First-principles data

r²SCAN predicts that SrB5C2N2H3 (Cmc2_1, no. 36) has a formation enthalpy of -0.64 eV atom⁻¹.

r2SCAN+U gives W2O3(PO4)2 (P2_1/c, no. 14) (element: O) an E_f(V_O) at the surface of 3.02 eV.

r2SCAN+U predicts that NiO (I4/m) has a mass density of 4.62 g cm⁻³ and an E_compound − E_competing phases of 342 meV atom⁻¹. As measured, NiO (bunsenite, Fm-3m) has a density of 6.85 g/cm³ (from cell volume).

r²SCAN predicts that the (31-1) surface of TlBa2SbO6 (C2/m) has a surface energy of 1.01 J/m2.

r2SCAN+D4 gives Cd(OH)F (R3m, no. 160) an average volume per atom of 12.7 Å³ per atom.

r2SCAN+rVV10 gives a La31YCTe23(010) slab (P1, no. 1) a surface energy of 0.96 J/m2.

HSEsol gives TcSn15Ge31Si16O (P1, no. 1) a computed band gap Eg of 0.54 eV.

r²SCAN gives GdTa7O19 (P-6c2, no. 188) a shear modulus of elasticity of 53 GPa and an elastic modulus (E) of 147 GPa.

GGA-PBEsol gives Sr2MnTiO6 (P4/mmm, no. 123) an average volume per atom of 11.2 Å³ per atom.

r²SCAN predicts that a Zr4ON(100) slab (I4_1md, no. 109) has an E_vac − EF of 3.36 eV.

r²SCAN predicts that a V5S8(110) slab (C2/m, no. 12) has a surface energy of 0.45 J/m2.

r2SCAN+rVV10 gives RbIO4 (I4_1/a, no. 88) (no spin) a formation enthalpy of -0.83 eV atom⁻¹.

HSE gives Cu2B2O5 (P-1, no. 2) a total magnetic moment per atom of 0.00 μ_B/atom.

the study of doping limits (r2SCAN, against HSE06's band edges) gives fergusonite TmNbO4 an n-type pinning energy below the CBM of 0.49 eV and a p-type Fermi-level pinning energy above the valence-band maximum of 1.30 eV.

r²SCAN gives TaAg55Al8 (P4/mmm, no. 123) a total magnetic moment per atom of 0.00 μ_B/atom.

r2SCAN+rVV10 gives stishovite (SiO2) a mass density of 4.29 g cm⁻³ and a cohesion energy of 6.47 eV atom⁻¹. In the lab, it shows a density of 4.2915 g/cm³ (rutile, 300 K) and a cohesive energy of 1809.7 kJ/mol, or 6.252 eV per atom (stishovite, 298 K, enthalpy of atomisation from thermochemical data).

r²SCAN predicts that Ac2AsSe (P4/mmm, no. 123) has an average volume per atom of 32.4 Å³ per atom.

HSE predicts that Ca4ScGaAl2O10 (P2_1/c, no. 14) has a mass density of 3.68 g cm⁻³ and an E_compound − E_competing phases of 21 meV atom⁻¹.

HSEsol predicts that PbCu16Hg8Si7Te32 (P-42m) has a mass density of 6.65 g cm⁻³ and an E_compound − E_competing phases of 9 meV atom⁻¹.

r2SCAN+rVV10 predicts that PbO (Cmcm, no. 63) has a total magnetic moment per atom of 0.00 μ_B/atom.

r2SCAN+U+rVV10 predicts that a Mn13Si2I24(0001) slab (P-3, no. 147) has an ionization potential (IP) of 5.59 eV.

r²SCAN gives Pd5AuSn2 (Cmmm, no. 65) an average volume per atom of 16.4 Å³ per atom.

r²SCAN gives MgPtCd (F-43m, no. 216) a shear modulus of elasticity of 20.3 GPa and an elastic modulus (E) of 56.3 GPa.

r²SCAN predicts that NaNdS2 (R-3m) (remark: 4f levels left out) has a computed band gap Eg of 2.53 eV.